Calculated properties

Mg(NH3)2Cl2 in C2/m, Pr on Mg's site by r2SCAN+rVV10 with HSE06 band edges (remark: The perfect crystal gains by a distortion that a defect or a carrier set off in another calculation, so it is probably unstable at 0 K, and these numbers are for the undistorted form) => number of unpaired non-4f electrons (q = +1) 0.00, number of unpaired non-4f electrons (q = 0) 1
orthorhombic sodium copper zirconium sulfide NaCuZrS3 in Cmcm, point defect Tb_Na by r2SCAN with HSE06 band edges (remark: further charges may be stable) => number of unpaired non-4f electrons (q = +2) 0.00, number of unpaired non-4f electrons (q = +1) 1
orthorhombic rubidium cadmium chloride RbCdCl3 in Pnma, point defect Tm_Cd by r2SCAN+rVV10 with HSE06 band edges (remark: further charges may be stable) => number of unpaired non-4f electrons (q = +1) 0.00, number of unpaired non-4f electrons (q = 0) 1
monoclinic Tm4O7BCl in P2_1/c, point defect Eu_Tm, Wyckoff 4e, x = 0.32, y = 0.61, z = 0.78 by r2SCAN with HSE06 band edges => number of unpaired non-4f electrons (q = +1) 5, number of unpaired non-4f electrons (q = 0) 6, number of unpaired non-4f electrons (q = -1) 7, number of unpaired non-4f electrons (q = -2) 8
A-type Dy2O3, point defect Hf_Dy by r2SCAN with HSE06 band edges => number of unpaired non-4f electrons (q = +1) 0.00, number of unpaired non-4f electrons (q = 0) 1, number of unpaired non-4f electrons (q = -1) 0.00
trigonal strontium magnesium sulfide SrMg2S3 in P-3m1, point defect Ho_Sr by r2SCAN with HSE06 band edges (remark: further charges may be stable) => number of unpaired non-4f electrons (q = +1) 0.00, number of unpaired non-4f electrons (q = 0) 1
tetragonal sodium mercury oxide Na2HgO2 in I4/mmm, point defect Dy_Hg by r2SCAN with HSE06 band edges (remark: further charges may be stable) => number of unpaired non-4f electrons (q = +1) 0.00, number of unpaired non-4f electrons (q = 0) 1
α-MgAgSb, Nd on Ag's site, site 4a at 0 0 0.25 by r2SCAN with HSE06 band edges (remark: further charges may be stable) => number of unpaired non-4f electrons (q = +2) 0.00, number of unpaired non-4f electrons (q = +1) 1
Mg2InPN4 in Pmn21, Pr on In's site by r2SCAN with HSE06 band edges => number of unpaired non-4f electrons (q = +1) 1, number of unpaired non-4f electrons (q = 0) 0.00
NaPrTe2 in Fd-3m, V on Pr's site by r2SCAN+rVV10 with HSE06 band edges => number of unpaired non-4f electrons (q = +1) 1, number of unpaired non-4f electrons (q = 0) 2, number of unpaired non-4f electrons (q = -1) 3
monoclinic aluminum selenide Al2Se3 in Cc, point defect Dy_Al, 4a (0.03, 0.25, 0.5) by r2SCAN+rVV10 with HSE06 band edges => number of unpaired non-4f electrons (q = +1) 1, number of unpaired non-4f electrons (q = 0) 0.00, number of unpaired non-4f electrons (q = -2) 0.00
double perovskite Cl6Cs2ErNa, Ho replacing Na by r2SCAN+rVV10 with HSE06 band edges => number of unpaired non-4f electrons (q = +2) 0.00, number of unpaired non-4f electrons (q = +1) 1, number of unpaired non-4f electrons (q = 0) 2, number of unpaired non-4f electrons (q = -1) 3
KTbS2 in R-3m, K on Tb's site by r2SCAN+rVV10 with HSE06 band edges (remark: further charges may be stable) => number of unpaired non-4f electrons (q = -1) 1, number of unpaired non-4f electrons (q = -2) 0.00
NaErO2 in C2/c, Cr on Er's site, site 4e at 0 0.31 0.25 by r2SCAN with HSE06 band edges => number of unpaired non-4f electrons (q = +3) 0.00, number of unpaired non-4f electrons (q = +2) 1, number of unpaired non-4f electrons (q = +1) 2, number of unpaired non-4f electrons (q = 0) 3, number of unpaired non-4f electrons (q = -1) 4, number of unpaired non-4f electrons (q = -2) 5
Hf3GeO8 in I-42m, Tb on Hf's site, site 2a at 0 0 0 by r2SCAN with HSE06 band edges (remark: further charges may be stable) => number of unpaired non-4f electrons (q = 0) 1, number of unpaired non-4f electrons (q = -1) 0.00
tetragonal CdCuAgSiTe4 in I-4, point defect Pm_Cd by r2SCAN+rVV10 with HSE06 band edges => number of unpaired non-4f electrons (q = +1) 0.00, number of unpaired non-4f electrons (q = 0) 1